harmonic transition-state theory on r2SCAN+rVV10//rev-vdW-DF2 predicts that the reaction Al(C$_{2}$H$_{5}$)$_{3}$* → Al(C$_{2}$H$_{5}$)$_{2}$* + C$_{2}$H$_{5}$* on Al-terminated RuAl(100) whose surface already holds 1.9 PF$_{3}$ per nm² (1.07 nm² cell) (remark: the same calculation in rev-vdW-DF2 missed its lab check on clean surfaces' barriers; an adsorbed state may be short-lived; no saddle, and the path may rise further; may be too fast, as any rise to the separated fragments isn't counted) has a log10 of the forward rate constant in s⁻¹ at 200 °C of 4.9, a log10 of the forward rate constant in s⁻¹ at 300 °C of 6.2 and a log10 of the forward rate constant in s⁻¹ at 400 °C of 7.1.
harmonic transition-state theory on r2SCAN+rVV10//rev-vdW-DF2 gives CH$_{3}$CCH* dissociation to CH$_{2}$CCH* and H* on C54-phase TiSi$_{2}$(131) with mixed Si/Ti termination (indexed with a < b < c) (remark: the same calculation in rev-vdW-DF2 missed its lab check on barriers) a log10 of the forward rate constant in s⁻¹ at 200 °C of 6.1, a log10 of the forward rate constant in s⁻¹ at 300 °C of 7.2, a log10 of the forward rate constant in s⁻¹ at 400 °C of 8.0, a log₁₀(k_−1/s⁻¹), reverse step, per site with θ = 1 for each reacting adsorbate, T = 300 °C of 7.8 and a log10 of the reactive sticking probability at 300 °C of 0.0.
harmonic transition-state theory on r2SCAN+rVV10//rev-vdW-DF2 gives direct CN dissociation (CN* → C* + N*) on N-covered Ir(111) with 5.8 N adatoms per nm² before reaction (1.03 nm² cell) (remark: the same calculation in rev-vdW-DF2 missed its lab check on clean surfaces' barriers; the barrier may be too high, as the path starts above the reactants' lowest state) a log10 of the forward rate constant in s⁻¹ at 200 °C of -17.3, a log10 of the forward rate constant in s⁻¹ at 300 °C of -12.2, a log10 of the forward rate constant in s⁻¹ at 400 °C of -8.6 and a log₁₀(k_−1/s⁻¹), reverse step, per site with θ = 1 for each reacting adsorbate, T = 300 °C of -1.2.
harmonic transition-state theory on r2SCAN+rVV10//rev-vdW-DF2 predicts that the decomposition of surface-bound CH$_{2}$CH$_{2}$N(CH$_{2}$)CH$_{2}$ to surface-bound CH$_{2}$CH$_{2}$NCH$_{2}$ and CH$_{2}$ on aluminum-terminated Ni$_{2}$Al$_{3}$(10$\bar{1}$1) (remark: the same calculation in rev-vdW-DF2 missed its lab check on barriers) has a log10 of the forward rate constant in s⁻¹ at 200 °C of -3.2, a log10 of the forward rate constant in s⁻¹ at 300 °C of -0.1, a log10 of the forward rate constant in s⁻¹ at 400 °C of 2.0 and a log₁₀(k_−1/s⁻¹), reverse step, per site with θ = 1 for each reacting adsorbate, T = 300 °C of -6.7.
harmonic transition-state theory on r2SCAN+rVV10//rev-vdW-DF2 gives *CH$_{2}$CH(CH$_{2}$)NH → *CH$_{2}$CH(CH$_{2}$)N + *H on NiAl(100) (Al-terminated) (remark: the same calculation in rev-vdW-DF2 missed its lab check on barriers) a log10 of the forward rate constant in s⁻¹ at 200 °C of -4.8, a log10 of the forward rate constant in s⁻¹ at 300 °C of -1.6, a log10 of the forward rate constant in s⁻¹ at 400 °C of 0.7 and a log₁₀(k_−1/s⁻¹), reverse step, per site with θ = 1 for each reacting adsorbate, T = 300 °C of 0.3.
harmonic transition-state theory on optB88-vdW//rev-vdW-DF2 gives the dissociation of adsorbed RuOF$_{4}$ into adsorbed RuOF$_{3}$ and F on C$_{2}$H$_{5}$-precovered Ru(0001) (4.9 C$_{2}$H$_{5}$ per nm²) (1.02 nm² cell) (remark: the same calculation in rev-vdW-DF2 missed its lab check on clean surfaces' barriers; the layer has a lower arrangement that the search missed; the layer rearranges into a higher form than its reference, and a lower one may exist; the search may have missed a lower arrangement of the layer; the barrier may be far too high, as the top wasn't joined to the reactant; no saddle, as the path falls straight to the products; may be too fast, as any rise to the separated fragments isn't counted) a log10 of the forward rate constant in s⁻¹ at 200 °C of 9.3, a log10 of the forward rate constant in s⁻¹ at 300 °C of 9.9 and a log10 of the forward rate constant in s⁻¹ at 400 °C of 10.4.
harmonic transition-state theory on RPBE//rev-vdW-DF2 gives the reaction MoCl4* → MoCl3* + Cl* on Si-terminated tetragonal MoSi2(112) precovered with 6.5 CH3 per nm² (1.24 nm² cell) (remark: the surface itself rearranges; the layer rearranges into a higher form than its reference, and a lower one may exist; the layer has a lower arrangement that the search missed; may include a further rebuilding of the surface; may be too fast, as any rise to the separated fragments isn't counted; the reactant is unbound in this method, so this means little) a log10 of the forward rate constant in s⁻¹ at 200 °C of 8.1, a log10 of the forward rate constant in s⁻¹ at 300 °C of 8.9 and a log10 of the forward rate constant in s⁻¹ at 400 °C of 9.5.
harmonic transition-state theory on optB88-vdW//rev-vdW-DF2 predicts that the bond scission of adsorbed PtHF$_{5}$ that gives PtF$_{5}$* and H* on platinum (111) (remark: the same calculation in rev-vdW-DF2 missed its lab check on barriers; the path may rise further; only an estimate, as no saddle converged; further bonds break past the saddle) has a log10 of the forward rate constant in s⁻¹ at 200 °C of 1.3, a log10 of the forward rate constant in s⁻¹ at 300 °C of 3.3, a log10 of the forward rate constant in s⁻¹ at 400 °C of 4.6 and a log₁₀(k_−1/s⁻¹), reverse step, per site with θ = 1 for each reacting adsorbate, T = 300 °C of 1.5.